Calculated properties

Formula & System & Functional & Remark & Result \\
\hline
hydroxylated α-Al2O3(0001), with 15.3 bridging OH per nm² & Al atom (in C4H10AlO2; bonded to 2 O, and to 3 O of the surface) of the adsorbed product of the step O-AlMe(OiPr)* + H2O2 → O-Al(OMe)(OiPr)* + H2O (earlier: AlMe2(OiPr) monomer binds at O-H and loses Me as CH4), coverage 0.73 per nm² & PBEsol ΔSCF on r2SCAN+rVV10 geometries & its lab check passed, but had no case like this; the product may have lower forms & ΔE$_{B}$(Al 2p3/2) relative to the substrate line 0.18 eV \\
AlN(0001), with three F for every four top Al atoms & surface Al atom (bonded to F and 3 N; 1.7 Å below the adsorbate-free surface's top heavy atom; one of 3 alike) beside intact adsorbed acetylacetone (enol), coverage 1.00 per nm² & r2SCAN ΔSCF on r2SCAN+rVV10 geometries & its lab check passed, but had no case like this; the slab has an unscreened polarization field; the slab's own field lowers the top's lines by roughly 0.55 eV against the substrate's; a bond of the surface opens & ΔE$_{B}$(Al 2p3/2) relative to the substrate line -0.39 eV; Al 2p3/2 initial-state shift vs. the substrate line -0.79 eV \\